Calculated properties

DFT (r2SCAN) run on Zr-Mn-Pd compound Zr2MnPd9 (P4/mmm, #123) finished: local magnetic moment on Mn = 4.26 μ_B
DFT (r2SCAN) run on La-Pd-Pt-Sn compound La3Pd2PtSn3 (P-62m, #189) finished: average QTAIM atomic volume of La = 22.2 Å^3, average QTAIM atomic volume of Pd = 25.0 Å^3, average QTAIM atomic volume of Pt = 24.6 Å^3, average QTAIM atomic volume of Sn = 24.9 Å^3
DFT (r2SCAN) run on La-Ru-Al compound LaRu2Al3 (Cmcm, #63) finished: plasma energy = 3.30 eV, vF,rms = 3.48 ×10⁵ m/s, ρλ = 17.0 ×10⁻¹⁶ Ω m², lowest Drude plasma frequency = 3.09 eV, largest principal plasma frequency = 3.68 eV, ρ × λ (best axis) = 14.0 ×10⁻¹⁶ Ω m²
hybrid DFT (HSE06) run on Cs2La2ZrSe6 (cesium lanthanum zirconium selenide) (C2/m, #12) finished: calculated Eg^dir = 2.70 eV, calculated band gap with SOC = 2.38 eV, calculated direct band gap with SOC = 2.68 eV
DFT (r2SCAN) run on Sr2Pt3O8 (strontium platinum oxide) (R-3m, #166) finished: bulk modulus B0 = 127 GPa
DFT (r2SCAN) run on TiCuGeAs (P4/nmm, #129) finished: interband ε2 at 0.5 eV = 53, interband ε2 at 0.75 eV = 33, interband ε2 at 1 eV = 31, interband ε2 at 1.25 eV = 30, interband ε2 at 1.5 eV = 29, interband ε2 at 2 eV = 20
hybrid DFT (HSE06) run on Cs2GeF6 (Fm-3m) finished: calculated Eg^dir = 8.75 eV, calculated band gap with SOC = 8.74 eV
DFT (r2SCAN) run on AgGa5Al4 (C2/m) finished: bandwidth of hyperbolic dispersion = 0.00 eV, mean ε2 over 800–2500 nm (interband only, no Drude term) = 82